Simulation summary

r2SCAN run on rhombohedral indium gallium fluoride InGaF₆ [R3̄, no. 148], (112̄0)-oriented surface, 10.3 Å slab finished: theoretical band gap = 4.19 eV
r2SCAN run on monoclinic scandium indium gallium nitride Sc₂InGa₂N₅ [C2/m, no. 12], (001)-oriented surface, 9.9 Å slab finished: ionization energy = 5.48 eV
optB88-vdW run on tetragonal Pd-Cu compound Pd₃Cu₂ [P4/mmm, no. 123], (001)-oriented surface, 9.0 Å slab (remark: doubtful) finished: work function = 5.31 eV
PBEsol run on monoclinic indium manganese hafnium sulfide In₂MnHf₂S₆ [C2/m, no. 12] finished: net moment = 0.45 μB/atom
HISS+SOC run on monoclinic copper indium antimonide CuIn₂Sb₂ [P2₁/c, no. 14], (001)-oriented surface, 8.4 Å slab (remark: doubtful) finished: density of states within about 0.2 eV of the Fermi level = 0.166 states/eV per atom
r2SCAN run on orthorhombic Zr-Pd-Sn compound ZrPdSn [Pnma, no. 62] finished: density of states within about 0.4 eV of the Fermi level = 0.632 states/eV per atom
vdW-DF2 run on monoclinic PbSnSSe [Cm, no. 8], (010)-oriented surface, 18.8 Å slab finished: ionization energy = 4.84 eV
optPBE-vdW run on rhombohedral manganese zinc titanium oxide MnZnTi₂O₆ [R3, no. 146], Al_Zn defect, 1/4 substitution finished: net spin moment of the cell = 19 μB, largest spin moment on one atom = 4.294 μB